Computed values

an isolated pair of neutral N and Te atoms, lowest electronic state found, relative to the separate atoms / scalar-relativistic ωB97M-V (remark: not checked against measurements) / interaction energy (0.15 Å apart): 11834.7 eV / interaction energy (0.2 Å apart): 6849.2 eV / interaction energy (0.25 Å apart): 4239.0 eV / interaction energy (0.3 Å apart): 2787.1 eV / interaction energy (0.35 Å apart): 1938.1 eV / interaction energy (0.4 Å apart): 1403.5 eV
reaction CH3OH* → CH3* + OH* on Ru(0001) precovered with 1.3 (EtCp) per nm², 1.59 nm² of surface per periodic cell / RPBE//rev-vdW-DF2 (remark: only an estimate, as no saddle converged; the clean surface's cell may differ in width) / energy of the transition state less that on the clean surface, both relative to the gas: -0.01 eV
clean NiAl(110) slab, O atom (bonded to S, and to Al of the surface) of intact adsorbed SO2, surface coverage 1.08 nm⁻² / PBEsol ΔSCF on r2SCAN+rVV10 geometries (remark: its lab check passed, but had no case like this) / core-level O 1s binding energy (from the Fermi level, calibrated to one measured line): 531.05 eV
hydroxylated (101) surface of α-cristobalite SiO2, 4.9 OH nm⁻², all single silanols, reaction O-Mo(NtBu)2(NMe2)* → O-MoH(NtBu)2* + MeN=CH2 (β-hydride elimination; following O-H* + Mo(NtBu)2(NMe2)2 → O-Mo(NtBu)2(NMe2)* + HNMe2; the grafted Mo is bonded to one O of the surface), cell cross-section 1.63 nm² parallel to the surface / transition-state theory on ωB97M-V//r2SCAN+rVV10 (remark: not checked against measurements; the products lie above the transition state) / log10 of the rate constant of crossing the barrier in s⁻¹ (100 °C): -14.9 / log10 of the rate constant of crossing the barrier in s⁻¹ (200 °C): -9.1 / log10 of the rate constant of crossing the barrier in s⁻¹ (300 °C): -5.3 / log10 of the rate constant of crossing the barrier in s⁻¹ (400 °C): -2.6
clean W(110) surface, C atom (bonded to H, N and C, and to 2 W of the surface) of intact adsorbed pyridine, surface coverage 0.88 nm⁻² / PBEsol ΔSCF on r2SCAN+rVV10 geometries (remark: its lab check passed, but had no case like this) / core-level C 1s binding energy (from the Fermi level, calibrated to one measured line): 285.35 eV
one zinc atom on free-standing monolayer 1H-MoS2 with oxygen in place of one sulfur of the upper face, relaxed adsorption geometry, approach from above / r2SCAN+rVV10 (remark: this method missed its lab check) / height above the sheet's mid-plane: 3.37 Å
amorphous Si3N4 with 4.3 NH2 and 4.3 NH per nm², reaction NH2* + HexSH → C6H13S* + NH3 (HexSH = hexanethiol), 1.16 nm² cell / r2SCAN+rVV10 (remark: its edge-sharing tetrahedra may be unusually reactive; one patch of a glass that a learned potential made; the slab has a lower form) / length of the new Si-S bond in the product: 2.16 Å
gaseous TaCl4(OPh)⁺, doublet, cation of: tetrachloro(phenoxo)tantalum / ωB97X-D3(BJ) / shortest Ta-Cl distance (center to ligand): 2.235 Å / longest Ta-Cl distance (center to ligand): 2.259 Å / Ta-O distance: 2.071 Å / smallest Cl-Ta-Cl angle: 93 degrees / largest Cl-Ta-Cl angle: 122 degrees / smallest Cl-Ta-O angle: 84 degrees